Simulation summary

Formula, Case, Theory, Remark, ⁷¹Ga quadrupole coupling constant (C_Q) [MHz], Quadrupolar asymmetry
low-density non-crystalline InGaZnO₄ (mass density 5.24 g/cm³), "Ga atom (bonded to 5 O at 1.87 to 2.05 Å), pristine, quenched model 6", r2SCAN meta-GGA, such values missed their lab check; a learned potential made the glass, -8.1, 0.47